1. AlGa3As2Sb2 in Pm, monoclinic, In_Ga (site 3 of 3), 1-in-12 replacement: r2SCAN meta-GGA calculated gap between filled and empty levels 0.038 eV
2. fergusonite LaNbO4 in C2/c, Fe substituting for Nb, 1 in 4: HSE06 hybrid DFT calculated gap between filled and empty levels 2.275 eV, net spin moment of the cell 3 μB, largest spin moment on one atom 2.426 μB
3. 2H-BaNiO3 in P63/mmc, Cd substituting for Ni, 1 in 6: DSH calculated gap between filled and empty levels 1.353 eV, net spin moment of the cell 2 μB, largest spin moment on one atom 1.038 μB
4. ScSeCl, neutral V_Sc in a sheet, 36-site supercell: HSE12 calculated gap between filled and empty levels 1.280 eV, net spin moment of the cell 1 μB, largest spin moment on one atom 0.453 μB
5. MnFe2Al in I4/mmm, Ge substituting for Al, 1 in 8: r2SCAN meta-GGA (remark: doubtful: the moment doesn't fit the electron count, so bands are partly filled on this k-mesh) calculated gap between filled and empty levels 0.000 eV
6. InGaSTe in P-6m2, Sb substituting for Te, 1 in 8: r2SCAN+D3(BJ) (remark: doubtful: the moment doesn't fit the electron count, so bands are partly filled on this k-mesh) calculated gap between filled and empty levels 0.000 eV
7. In8P5Sb3 in Pm, As substituting for Sb (site 1 of 3), 1 in 6: r2SCAN meta-GGA calculated gap between filled and empty levels 0.000 eV
8. PbMgKCs in Pm, monoclinic: vdW-DF-C09 calculated gap between filled and empty levels 0.000 eV
9. Cs2PdHgBr6 in I4/mmm, neutral Hg-on-Cs antisite, 40-atom cell: DD-r2SCANH calculated gap between filled and empty levels 1.410 eV, net spin moment of the cell 1 μB, largest spin moment on one atom 0.440 μB
10. HgCd5Se3Te3 in P3m1, trigonal: vdW-DF calculated gap between filled and empty levels 0.046 eV
11. chalcopyrite CuBSe2, P_Cu, 1-in-8 replacement: r2SCAN meta-GGA calculated gap between filled and empty levels 1.001 eV
12. Li2ClBr in P-4m2, tetragonal, neutral V_Br, 32-site supercell: LC-ωPBE calculated gap between filled and empty levels 5.938 eV, net spin moment of the cell 1 μB, largest spin moment on one atom 0.012 μB
13. AgInTe2 in I-42d, Fe substituting for Ag, 1 in 8: HSE06 hybrid DFT calculated gap between filled and empty levels 0.473 eV, net spin moment of the cell 3 μB, largest spin moment on one atom 2.936 μB
14. CrBiS3 in P-1, triclinic, Sn_Bi, 1-in-6 replacement: TASK (remark: doubtful: the moment doesn't fit the electron count, so bands are partly filled on this k-mesh) calculated gap between filled and empty levels 0.000 eV
15. Y6IrO12 in R-3, Lu substituting for Y, 1 in 12: r2SCAN50 calculated gap between filled and empty levels 5.681 eV, net spin moment of the cell 6 μB, largest spin moment on one atom 1.445 μB
16. Bi4Ga4CdS in Cm, monoclinic: BLYP calculated gap between filled and empty levels 0.000 eV
17. cubic inverse perovskite Ca3GeO, W_Ca, 1-in-24 replacement: HISS (remark: doubtful: the moment doesn't fit the electron count, so bands are partly filled on this k-mesh) calculated gap between filled and empty levels 0.000 eV, net spin moment of the cell 2.5 μB, largest spin moment on one atom 1.627 μB
18. Bi2SrO6 in P63/mcm, hexagonal, neutral V_Bi, 36-site supercell: DFT (PBEsol) calculated gap between filled and empty levels 0.072 eV
19. Sc3VO6 in R-3, Zr substituting for Sc, 16.7% Zr: HSE06 hybrid DFT calculated gap between filled and empty levels 1.098 eV, net spin moment of the cell 5 μB, largest spin moment on one atom 2.571 μB
20. Mo2WS3Se3 in P3m1, trigonal, neutral V_Mo (next to 3 S and 3 Se), 36-site supercell: r2SCAN+D3(BJ) (remark: doubtful: the moment doesn't fit the electron count, so bands are partly filled on this k-mesh) calculated gap between filled and empty levels 0.000 eV
21. double perovskite FeCa2SbO6, Mn_Fe, 1-in-4 replacement: DFT (PBEsol) (remark: not the ground state) calculated gap between filled and empty levels 0.000 eV
22. zincblende mercury selenide in F-43m, cubic, Au_Hg, 1-in-16 replacement: r2SCAN meta-GGA calculated gap between filled and empty levels 0.000 eV
23. NbW2ReSe8 in Imm2, neutral W vacancy, 24-atom cell: r2SCAN+D3(BJ) calculated gap between filled and empty levels 0.049 eV
24. Cd3Pb4S7 in Cm, monoclinic, neutral V_Cd (site 3 of 3), 42-site supercell: HSE06 hybrid DFT calculated gap between filled and empty levels 0.000 eV